DFT results

compound, case, functional, remark, result
"hydroxylated wurtzite ZnO(0001), with 5.6 bridging OH per nm²", "surface Zn atom (bonded to 4 O; 1.3 Å below the adsorbate-free surface's top heavy atom; one of 2 alike) beside the adsorbed product of the step O-H* + InCp → O-In* + CpH, coverage 0.92 per nm²", HSE06 ΔSCF on r2SCAN+rVV10 geometries, "its lab check passed, but had no case like this; the slab has an unscreened polarization field; the slab's own field lowers the top's lines by roughly 0.2 eV against the substrate's; the product may have lower forms", zinc 2p3/2 core-electron binding energy shift (ΔCEBE) from the same level in the substrate 0.40 eV
"hydroxylated monoclinic ZrO2(-111), with 4.5 bridging OH per nm²", "Zn atom (bonded to 2 C, and to 2 O of the surface) of intact adsorbed ZnEt2, coverage 0.75 per nm²", PBEsol ΔSCF on r2SCAN+rVV10 geometries, not checked against measurements; a bond of the surface opens, ΔEB(Zn 2p3/2) relative to Zn bonded to 2 C in gas-phase DEZ -2.79 eV